Calculated properties

breakdown of Hf(HCl)(NH)Cl already adsorbed on Hf/N-terminated HfN(100) into Hf(NH)Cl* and HCl*; RPBE//rev-vdW-DF2 (remark: freeing the products takes more than this barrier; a reactant or product has no intact minimum; further bonds break past the saddle); forward activation barrier from the adsorbed reactant: 0.07 eV
pristine Mo(110), band of the up-and-down vibration of H bonded to three Mo (mixed with the in-plane vibration of H bonded to three Mo; the lower in wavenumber of 2 such; one mode per cell) at the reacting site after the step SiH3* → SiH2* + H* (earlier: SiH4 dissociates at its bond to H), in-plane cell area of 1.1 nm²; rev-vdW-DF2 (remark: not checked against measurements; the product may have lower forms); IIR per cell (E ⊥ surface): 0.0 km/mol
bare Ir(111) surface, surface Ir atom (bonded to 9 Ir, and to Ti of the adsorbate; 0.1 Å above the adsorbate-free surface's top heavy atom) beside the adsorbed product of the step TiCl4 → TiCl3* + Cl*, areal coverage of 0.98 per square nanometer; r2SCAN on r2SCAN+rVV10 geometries (remark: the product may have lower forms); ground-state Bader charge of Ir: -0.38 e; atoms-in-molecules (AIM) charge on Ir with the core vacancy present and its charge counted: -0.50 e
W2C (space group P-31m), Pt migration by the interstitial mechanism; r²SCAN; Bader charge of Pt in the lowest-energy configuration: -0.56 e; magnetic moment of the platinum atom in the minimum-energy configuration: 0 μ_B; defect-induced volume change upon relaxation, lowest-energy state: 15.8 Å^3; shortest Pt–C interatomic distance in the most stable configuration: 2.16 Å; shortest Pt–W interatomic distance in the most stable configuration: 2.53 Å
AlAs (space group F-43m), perfect screw dislocation, Burgers vector 1/2⟨110⟩, line along ⟨110⟩, core structure: glide set, reconstructed with a double period, dipole array with cores 20 Å apart; dielectric-dependent r2SCAN hybrid on r2SCAN geometries (remark: the same calculation in HSE06 missed its lab check); HOMO position above bulk Ev, bulk bandgap 2.35 eV: 0.24 eV; E_LUMO − E_VBM(bulk) (bulk Eg = 2.35 eV): 1.99 eV
surface reaction SiH2I2* → SiHI2* + H* on the silicon-terminated (111) face of C54-phase TiSi2 at an initial CH3CH(CH3)O coverage of 4.4 per nm², in-plane cell area 1.36 nm²; optB88-vdW//rev-vdW-DF2 (remark: the same calculation in rev-vdW-DF2 missed its lab check on clean surfaces' barriers; the surface itself rearranges; the layer rearranges into a lower form than its reference; an adsorbed state may be short-lived; the layer has a lower arrangement that the search missed; counts from the reactant's rearranged layer; the top may be too high, as its layer is in a higher form than the reactant's; the search may have missed a lower arrangement of the layer); forward activation barrier from the adsorbed reactant: 2.11 eV
an extra Ni atom in densified amorphous SiO2, charge -1, Fermi level at mid-gap, mean over cells' lowest sites; r2SCAN+rVV10 on r2SCAN geometries (remark: not checked against measurements; the glass is a bond-switching model); dissolution energy relative to bulk Ni: 4.47 eV; E_sol vs. isolated Ni atom: -0.38 eV
interstitial H near the interface of amorphous Al2O3 on β-Ga2O3(-201), 0.2 Å into the β-Ga2O3 from interface 1, bonded to 1 O at charge +1, bonded to 3 Al at charge -1; TASK (remark: one site in one model; one charge is only metastable; its depth differs with its charge; the same calculation in HSE06 missed its lab check); defect transition energy (+1/0) measured upward from the top of the β-Ga2O3 valence band: 5.71 eV
hydroxylated wurtzite ZnO(0001), with 5.6 bridging OH per nm², reaction O-H* + O-InMe2* → (O)2InMe* + CH4 (later ligand exchange; following O-H* + InMe3 → O-InMe2* + CH4; the grafted In is bonded to one O and one OH of the surface), 1.08 nm² cell; ωB97M-V//r2SCAN+rVV10 (remark: r2SCAN+rVV10 missed its lab check on barriers; may be largely strain; the polar slab has an unscreened field); activation barrier, largest rise from a minimum to a saddle: 1.08 eV; reverse activation energy, taken as the largest rise from a minimum to a saddle point: 0.85 eV
hydroxylated monoclinic HfO2(001), with 7.6 bridging OH per nm², band of the antisymmetric Hf-O stretch of O bonded to two Hf and Mo (mixed with the skeletal bend at Mo bonded to Cl and five O; skeletal bend at Hf bonded to seven O; one mode per cell) at the reacting site before the step O-H* + O-MoO2Cl* → (O)2MoO2* + HCl (earlier: MoO2Cl2 binds at O-H and loses Cl as HCl), 1.1 nm² cell; rev-vdW-DF2 (remark: such values missed their lab check in r2SCAN+rVV10; less sure, as it couples to atoms that were held); ω_harm: 641 cm^-1
In2O3 in the amorphous phase, O atom (bonded to 3 In; 3.58 Å from the defect) at interstitial H (charge -1; as a hydroxyl; nearest metals In at 2.5 Å, In at 2.6 Å, In at 2.8 Å, In at 2.9 Å and In at 3.3 Å); LAK on r2SCAN geometries (remark: such values missed their lab check; a learned potential made the glass; it may ionize in a larger cell; metals trap two of the electrons, and in HSE06 such forms are almost never as stable as charge +1); ¹⁷O quadrupolar coupling constant C_Q: 4.23 MHz
reaction of GeCl4 with PH3 to form GeCl3PH2 and HCl in the gas phase; r2SCAN-D4//ωB97X-D3(BJ) (remark: the same calculation in ωB97M-V missed its lab check on activation energies); singlet TS enthalpy relative to isolated reactants (T = 298 K): 125.5 kJ mol⁻¹
Ru(0001), with a full layer of H in fcc hollows, surface Ru atom (bonded to 3 H and 9 Ru, and to C of the adsorbate; 0.2 Å above the adsorbate-free surface's top heavy atom) beside intact adsorbed CH3, coverage 0.99 per nm²; r2SCAN ΔSCF on r2SCAN+rVV10 geometries (remark: at best metastable, as a reacted form is lower); BE(Ru 3d5/2) relative to the Fermi edge with single-line experimental calibration: 279.89 eV; ΔBE(Ru 3d5/2) vs. the substrate peak: -0.10 eV; initial-state contribution to the Ru 3d5/2 core-level shift relative to the substrate peak: -0.12 eV; final-state contribution to the Ru 3d5/2 core-level shift relative to the substrate peak: 0.02 eV
wurtzite GaN with P on 8.33% of the anion sites, stress-free, Ga48P4N44 cell, single domain; HSE (remark: not checked against measurements); piezoelectric coefficient e33: 0.69 C/m²; piezoelectric coefficient e31: -0.33 C/m²; piezoelectric coefficient e15: -0.24 C/m²; effective piezoelectric stress coefficient e31,f of a clamped film: -0.50 C/m²
hydroxylated α-Al2O3(0001) termination with 15.3 μ-OH/nm², Al atom (bonded to 3 H and N, and to O of the surface) of intact adsorbed AlH3(NMe3), areal coverage of 0.73 per square nanometer; r2SCAN ΔSCF on r2SCAN+rVV10 geometries (remark: its lab check passed, but had no case like this; its calibration, in a metal, may not carry over); Al 2p3/2 core-level binding energy (CLBE, from the surface's pre-adsorption vacuum level, aligned to one measured peak): 77.40 eV
β-Si3N4(0001) carrying 6.0 nm⁻² F and 6.0 nm⁻² NH, recoil ejection of NH from the surface, kick 25° from the outward normal at a random open azimuth to the group NH as a whole, which has 2 N-Si bonds to the surface and whose N lies 1.32 Å below the highest atom, 1.50 nm² cell at 0 K; r2SCAN+rVV10 on r2SCAN geometries (remark: not checked against measurements); energy to remove a neutral NH fragment to infinity without any relaxation: 7.74 eV